Q: What does rev-vdW-DF2//r²SCAN+rVV10 give for the removal of one surface atom as H2O(g) on initially bare monoclinic ZrO2(-111), after adsorbing 3.0 HBr per nm² (1.33 nm² cell) (remark: not checked against measurements; a rebuilt layer, which a real surface needn't reach; an upper bound)?
A: The minimum removal energy over the sites sampled, any ligands coming from the surface is 1.20 eV.

Task: estimate the HSE06//r²SCAN+rVV10 result for the removal of one surface atom as SiCl(g) on Si(100)-(2×1), with one OH and one H on each dimer, and every OH on the same side of the row, after replacing 0.8 OH per nm² by Cl (1.18 nm² cell) (remark: not checked against measurements; an upper bound).
Answer: minimum removal energy over the sites sampled, any ligands coming from the surface 6.07 eV

Q: What does r²SCAN+rVV10 give for the removal of one surface atom as H2O(g) on initially bare amorphous Al2O3, after adsorbing 5.4 HF per nm² (1.11 nm² cell) (remark: not checked against measurements; a rebuilt layer, which a real surface needn't reach; an upper bound; one patch of a glass that a learned potential made; the slab may be too thin)?
A: The minimum removal energy over the sites sampled, any ligands coming from the surface is 1.44 eV.

Task: estimate the r²SCAN+rVV10 result for the removal of one surface atom as CuO(g) on initially bare Cu(110), after adsorbing 1.4 O per nm² (0.72 nm² cell) (remark: not checked against measurements; an upper bound).
Answer: minimum removal energy over the sites sampled, any ligands coming from the surface 5.84 eV